crystal  symmetry  system  functional  result
ordered W$_{0.5}$Mo$_{0.5}$O$_2$  Cm  atomically thin sheet, 1 layer  PBE+D3(BJ)  hole mass (harmonic mean over directions) 0.777 m_e
ordered Hf$_{0.5}$Zr$_{0.5}$S$_2$  P2/m  atomically thin sheet, 1 layer  vdW-DF-cx  ionization energy 6.3 eV